compound & symmetry & case & functional & remark & surface energy [J/m^2] \\
\hline
TiNbMoAl & P4mm & (110) surface, 4.6 Å film & r2SCAN+D3(BJ)-ATM+SOC & - & 2.47 \\
tetragonal SrGaN & P4/nmm & (100)-oriented surface, 9.4 Å film & MACE-MPA-0 (machine-learned potential) & - & 0.79 \\
monoclinic La$_3$Co$_2$Ga$_3$ & C2/m & (010)-oriented surface, 6.5 Å film & MACE-MPA-0 (machine-learned potential) & - & 1.24 \\
Ti4SiC2Sb & P-6m2 & (11-20) surface, 7.8 Å film & DFT-PBEsol & - & 2.14 \\
La2AsTe & P4/mmm & (110) surface, 15.6 Å film & r2SCAN+SOC & - & 0.49 \\
orthorhombic Ca$_3$TaN$_3$ & Cmcm & (001)-oriented surface, 12.7 Å film & DFT-PBEsol & - & 0.83 \\
rhombohedral Pd$_3$AuBi$_2$Sb$_6$ & R$\bar{3}$ & (0001)-oriented surface, 7.4 Å film & OFR2 & doubtful: it includes the strain energy of another functional's geometry & 0.87 \\
tetragonal CaRh$_2$GaGe & P4/nmm & (100)-oriented surface, 8.3 Å film & DFT (LDA) & doubtful: it includes the strain energy of another functional's geometry & 1.52 \\
TaCoCuAl & F-43m & (110) surface, 10.5 Å film & DFT-r2SCAN & - & 2.30 \\
orthorhombic BaRu$_2$Ge$_2$ & Fddd & (010)-oriented surface, 7.9 Å film & DFT-PBEsol & - & 1.61 \\
rhombohedral Cs$_5$CuBi$_2$ & R$\bar{3}$m & (10$\bar{1}$0)-oriented surface, 5.6 Å film & optB88-vdW & doubtful: it includes the strain energy of another functional's geometry & 0.27 \\
Sc5NO5 & C2/m & (100) surface, 4.7 Å film & HISS & doubtful: it includes the strain energy of another functional's geometry & 2.72 \\
Fe2Pd8Sb & C2/m & (100) surface, 20.0 Å film & DFT-r2SCAN & - & 1.84 \\
rhombohedral SrMgZn$_2$ & R$\bar{3}$m & (11$\bar{2}$0)-oriented surface, 4.6 Å film & MACE-MPA-0 (machine-learned potential) & - & 0.58 \\
rhombohedral SrMgPd$_2$ & R$\bar{3}$m & (11$\bar{2}$0)-oriented surface, 13.5 Å film & PET-MAD-S 1.6 (machine-learned potential) & - & 0.99 \\
NbRhCuIn & F-43m & (110) surface, 4.4 Å film & DFT-HSE06 & doubtful: it includes the strain energy of another functional's geometry & 1.69 \\
monoclinic CaLaAgTe$_3$ & P2$_1$/m & (010)-oriented surface, 10.8 Å film & vdW-DF-cx & doubtful: it includes the strain energy of another functional's geometry & 0.86 \\
tetragonal Nb$_3$Au$_2$ & I4/mmm & (110)-oriented surface, 7.2 Å film & DFT-PBEsol & - & 1.96 \\
tetragonal BaLaS$_2$F & P4/nmm & (100)-oriented surface, 6.3 Å film & PBEsol+D3(BJ) & - & 1.16 \\
tetragonal Mg$_2$RhAu & P4/mmm & (110)-oriented surface, 6.9 Å film & WC & doubtful: it includes the strain energy of another functional's geometry & 1.51 \\
monoclinic Pd$_3$AuCu & C2/c & (001)-oriented surface, 8.9 Å film & DFT (LDA) & doubtful: it includes the strain energy of another functional's geometry & 1.70 \\
tetragonal Nb$_3$Pd$_2$ & I4/mmm & (101)-oriented surface, 8.3 Å film & HISS & doubtful: it includes the strain energy of another functional's geometry & 2.48 \\
SrPo & Fm-3m & (001) surface, 16.9 Å film & PBEsol+SOC & doubtful: it includes the strain energy of another functional's geometry & 0.31 \\
LaYAgZn & P4mm & (110) surface, 7.7 Å film & HISS+SOC & doubtful: it includes the strain energy of another functional's geometry & 0.97 \\
orthorhombic Ga$_5$PAs$_3$Sb & Imm2 & (010)-oriented surface, 8.1 Å film & DFT (LDA) & - & 0.79 \\
CdHg4ZnS6 & Cm & (010) surface, 18.4 Å film & SCAN+rVV10 & doubtful: it includes the strain energy of another functional's geometry & 0.34 \\
rhombohedral HfTa$_2$NbC$_4$ & R3m & (11$\bar{2}$0)-oriented surface, 7.9 Å film & DFT-r2SCAN & - & 3.50 \\
WRh3 & I4/mmm & (100) surface, 9.5 Å film & DFT-HSE06 & doubtful: it includes the strain energy of another functional's geometry & 3.00 \\
WTaAs3 & C2/m & (100) surface, 16.6 Å film & DFT-PBEsol & - & 0.84 \\
hexagonal Sr$_2$RuGa$_3$ & P6$_3$/mmc & (10$\bar{1}$0)-oriented surface, 5.0 Å film & r2SCAN+rVV10 & - & 0.83 \\
hexagonal HfMn$_2$ & P6$_3$/mmc & (10$\bar{1}$0)-oriented surface, 12.6 Å film & DFT-PBEsol & - & 2.87 \\
tetragonal ScAg$_2$Zn & P4mm & (110)-oriented surface, 4.7 Å film & DFT-HSE06 & doubtful: it includes the strain energy of another functional's geometry & 0.98 \\